compound; case; theory; remark; result
amorphous In2O3; "In atom (bonded to 5 O; 3.99 Å from the defect) at an O vacancy (charge 0; the missing O was bonded to 4 In; nearest metals In at 1.7 Å, In at 2.2 Å, In at 2.3 Å, In at 2.6 Å and In at 3.8 Å)"; HSE06 on r2SCAN geometries; "such values missed their lab check, which had only other elements; a learned potential made the glass; it may ionize in a larger cell; includes a lasting rearrangement of the glass"; QCC C_Q for In-115 -184 MHz
indium zinc oxide (amorphous, 1 In per 3 Zn); "In atom (bonded to 6 O; 2.46 Å from the defect) at interstitial H (charge +1; as a hydroxyl; nearest metals Zn at 2.4 Å, In at 2.5 Å, Zn at 2.5 Å, In at 2.6 Å and Zn at 3.0 Å)"; LAK on r2SCAN geometries; "such values missed their lab check, which had only other elements; a learned potential made the glass"; QCC C_Q for In-115 222 MHz
amorphous In-Ga oxide (In:Ga = 1:2); "In atom (with a share of the trapped electrons; neighbours O at 2.19, 2.20 and 2.46 Å; nearest metal In at 3.01 Å; 2.85 Å from the defect) at interstitial H (charge -1; as a hydroxyl; nearest metals Ga at 2.5 Å, Ga at 2.6 Å, In at 2.9 Å, In at 3.1 Å and Ga at 3.3 Å)"; LAK on r2SCAN geometries; "such values missed their lab check, which had only other elements; a learned potential made the glass; it may ionize in a larger cell; metals trap two of the electrons, and in HSE06 such forms are almost never as stable as charge +1"; "QCC C_Q for In-115 300 MHz; EFG asymmetry parameter η 0.33"
non-crystalline In–Ga–Zn oxide with [In]:[Ga]:[Zn] = 4:1:1; "In atom (bonded to 5 O; to 4 O without the defect; 3.97 Å from the defect) at an O vacancy with one H 2.5 Å away (charge -1; as H on metal; the missing O was bonded to 4 In; the metals nearest to the vacant site are In at 1.9 Å, In at 2.0 Å, In at 2.0 Å, In at 2.4 Å and In at 3.7 Å)"; LAK on r2SCAN geometries; "such values missed their lab check, which had only other elements; a learned potential made the glass; the structure isn't a minimum in HSE06; it may ionize in a larger cell; metals trap two of the electrons, and in HSE06 such forms are almost never as stable as charge +1; includes a lasting rearrangement of the glass"; QCC C_Q for In-115 233 MHz
indium gallium oxide (amorphous, 2 In per 1 Ga); In atom (bonded to 6 O at 2.17 to 2.45 Å), defect-free, melt-quenched sample 7; HSE06 on r2SCAN geometries; "such values missed their lab check, which had only other elements; a learned potential made the glass; the sign means little, as η is near 1"; QCC C_Q for In-115 209 MHz
amorphous In-Zn oxide (In:Zn = 2:1); "In atom (with a share of the trapped electrons; neighbours O at 2.08, 2.25, 2.36 and 2.49 Å; nearest metal Zn at 2.76 Å; 1.8 Å from the defect) at an O vacancy with one H 4.4 Å away (charge -1; as H on metal; the missing O was bonded to 2 In and 2 Zn; the metals nearest to the vacant site are In at 1.8 Å, In at 2.0 Å, Zn at 2.2 Å, Zn at 3.2 Å and In at 3.5 Å)"; HSE06 on r2SCAN geometries; "such values missed their lab check, which had only other elements; a learned potential made the glass; the structure isn't a minimum in HSE06; it may ionize in a larger cell; metals trap two of the electrons, and in HSE06 such forms are almost never as stable as charge +1"; "QCC C_Q for In-115 -273 MHz; EFG asymmetry parameter η 0.60"
indium zinc oxide (amorphous, 5 In per 1 Zn); "In atom (bonded to 5 O; 2.87 Å from the defect) at an O vacancy holding two H (charge 0; as two H on metals; the missing O was bonded to 3 In; nearest metals In at 2.0 Å, In at 2.3 Å, In at 2.5 Å, Zn at 2.9 Å and In at 3.4 Å)"; r²SCAN; "such values missed their lab check, which had only other elements; a learned potential made the glass"; "QCC C_Q for In-115 148 MHz; EFG asymmetry parameter η 0.85"
non-crystalline In–Ga–Zn oxide with [In]:[Ga]:[Zn] = 3:1:1; "In atom (bonded to 6 O; 3.60 Å from the defect) at interstitial H (charge -1; as H on metal; nearest metals Zn at 1.6 Å, In at 2.0 Å, In at 2.7 Å, Ga at 3.1 Å and In at 3.4 Å)"; HSE06 on r2SCAN geometries; "such values missed their lab check, which had only other elements; a learned potential made the glass; usually not the lowest form at this charge"; QCC C_Q for In-115 133 MHz
non-crystalline In–Ga–Zn oxide with [In]:[Ga]:[Zn] = 2:1:2; "In atom (bonded to 5 O and 1 H; to 5 O without the defect; 1.96 Å from the defect) at an O vacancy with one H 3.5 Å away (charge -1; as H on metal; the missing O was bonded to 2 In and 1 Zn; the metals nearest to the vacant site are In at 1.6 Å, Zn at 1.7 Å, Zn at 1.8 Å, In at 3.6 Å and Zn at 4.0 Å)"; LAK on r2SCAN geometries; "such values missed their lab check, which had only other elements; a learned potential made the glass; metals trap two of the electrons, and in HSE06 such forms are almost never as stable as charge +1"; QCC C_Q for In-115 -117 MHz
non-crystalline In–Ga–Zn oxide with [In]:[Ga]:[Zn] = 2:1:3; In atom (bonded to 5 O at 2.05 to 2.27 Å), defect-free, melt-quenched sample 3; HSE06 on r2SCAN geometries; "such values missed their lab check, which had only other elements; a learned potential made the glass"; QCC C_Q for In-115 -147 MHz
amorphous In-Ga-Zn oxide (In:Ga:Zn = 3:2:1); "In atom (bonded to 6 O; 2.65 Å from the defect) at interstitial H (charge +1; as a hydroxyl; nearest metals Ga at 2.4 Å, Ga at 2.6 Å, Ga at 2.6 Å, In at 2.6 Å and In at 2.9 Å)"; LAK on r2SCAN geometries; "such values missed their lab check, which had only other elements; a learned potential made the glass"; QCC C_Q for In-115 200 MHz
non-crystalline In–Ga–Zn oxide with [In]:[Ga]:[Zn] = 1:3:6; "In atom (bonded to 6 O; to 5 O without the defect; 3.30 Å from the defect) at an O vacancy holding one H (charge -1; as H on metal; the missing O was bonded to 1 Ga and 3 Zn; nearest metals Ga at 1.8 Å, Zn at 2.0 Å, Zn at 2.0 Å, Zn at 2.6 Å and In at 3.3 Å)"; r²SCAN; "such values missed their lab check, which had only other elements; a learned potential made the glass; it may ionize in a larger cell; metals trap two of the electrons, and in HSE06 such forms are almost never as stable as charge +1"; "QCC C_Q for In-115 -83 MHz; EFG asymmetry parameter η 0.14"
indium gallium oxide (amorphous, 3 In per 1 Ga); In atom (bonded to 6 O at 2.12 to 2.28 Å), defect-free, melt-quenched sample 5; r²SCAN; "such values missed their lab check, which had only other elements; a learned potential made the glass"; "QCC C_Q for In-115 113 MHz; EFG asymmetry parameter η 0.22"
non-crystalline In–Ga–Zn oxide with [In]:[Ga]:[Zn] = 1:1:2; In atom (bonded to 6 O at 2.13 to 2.29 Å), defect-free, melt-quenched sample 8; r²SCAN; "such values missed their lab check, which had only other elements; a learned potential made the glass"; "QCC C_Q for In-115 139 MHz; EFG asymmetry parameter η 0.67"
indium zinc oxide (amorphous, 1 In per 1 Zn); "In atom (bonded to 5 O; 3.21 Å from the defect) at interstitial H (charge -1; as H on metal; nearest metals Zn at 1.6 Å, In at 1.9 Å, Zn at 2.2 Å, In at 3.2 Å and In at 3.2 Å)"; r²SCAN; "such values missed their lab check, which had only other elements; a learned potential made the glass; usually not the lowest form at this charge; the sign means little, as η is near 1"; "QCC C_Q for In-115 -160 MHz; EFG asymmetry parameter η 0.90"
non-crystalline In–Ga–Zn oxide with [In]:[Ga]:[Zn] = 2:3:1; In atom (bonded to 6 O at 2.10 to 2.47 Å), defect-free, melt-quenched sample 3; r²SCAN; "such values missed their lab check, which had only other elements; a learned potential made the glass; the sign means little, as η is near 1"; "QCC C_Q for In-115 -287 MHz; EFG asymmetry parameter η 0.98"
non-crystalline In–Ga–Zn oxide with [In]:[Ga]:[Zn] = 10:1:1; "In atom (bonded to 5 O and 1 H; to 6 O without the defect; 2.32 Å from the defect) at an O vacancy holding one H (charge +1; as H on metal; the missing O was bonded to 2 In and 1 Ga; nearest metals Ga at 2.0 Å, In at 2.3 Å, In at 2.7 Å, Zn at 3.7 Å and Ga at 3.8 Å)"; LAK on r2SCAN geometries; "such values missed their lab check, which had only other elements; a learned potential made the glass"; QCC C_Q for In-115 338 MHz
indium gallium oxide (amorphous, 1 In per 1 Ga); "In atom (bonded to 6 O; 3.64 Å from the defect) at an O vacancy with one H 3.4 Å away (charge -1; as H on metal; the missing O was bonded to 3 In and 1 Ga; the metals nearest to the vacant site are In at 1.5 Å, In at 2.0 Å, Ga at 2.2 Å, In at 3.3 Å and Ga at 3.6 Å)"; LAK on r2SCAN geometries; "such values missed their lab check, which had only other elements; a learned potential made the glass; metals trap two of the electrons, and in HSE06 such forms are almost never as stable as charge +1"; QCC C_Q for In-115 -70 MHz
amorphous In-Zn oxide (In:Zn = 1:2); In atom (bonded to 5 O at 2.02 to 2.26 Å), defect-free, quenched sample 5; r²SCAN; "such values missed their lab check, which had only other elements; a learned potential made the glass; the sign means little, as η is near 1"; "QCC C_Q for In-115 250 MHz; EFG asymmetry parameter η 0.96"
low-density a-InGaZnO4 model with ρ = 4.75 g·cm⁻³; "In atom (with a share of the trapped electrons; neighbours O at 2.11, 2.15, 2.15 and 2.17 Å; nearest metal Ga at 3.03 Å; 2.01 Å from the defect) at an O vacancy (charge 0; the missing O was bonded to 2 In and 1 Ga; nearest metals Ga at 1.4 Å, In at 2.0 Å, In at 2.0 Å, Ga at 3.1 Å and Zn at 3.1 Å)"; r²SCAN; "such values missed their lab check, which had only other elements; a learned potential made the glass"; "QCC C_Q for In-115 258 MHz; EFG asymmetry parameter η 0.32"